Pd4In3Ga in R3 / DFT-r2SCAN / CIE L* 83 / CIELAB a* -1 / b* value 8 / CIELAB chroma C* 8
Sr2Ir2GaSn3 in Cm / DFT-r2SCAN / CIE L* 72 / CIELAB a* 6 / b* value 4 / CIELAB chroma C* 7